Ga₄SeTe₅ in Cm, #8, at 4 GPa by HSE06 -> theoretical band gap 0.00 eV
1T-HfSe2 in P-3m1, at 4 GPa by vdW-DF-C09 -> minimum optical phonon frequency ω_min at the Γ point (imaginary modes negative) 106.4 cm^-1
La₂AuAgAl₆ in P4mm, #99, +2% uniaxial strain along [010] by PBEsol -> lattice parameter along the a axis 4.377 Å, lattice parameter c 10.86 Å, mass density 5.945 g/cm3, average distance from each atom to its closest neighbor 2.668 Å, shortest bond length from Al to its first coordination sphere 2.487 Å, largest Al–ligand distance in the first coordination shell 2.711 Å
PdAu₄Cu₃Sn₄ in C2/m, #12, +1.6% uniaxial strain along [010], other dimensions held by PBE -> average distance from each atom to its closest neighbor 2.752 Å, shortest bond length from Cu to its first coordination sphere 2.693 Å, largest Cu–ligand distance in the first coordination shell 2.999 Å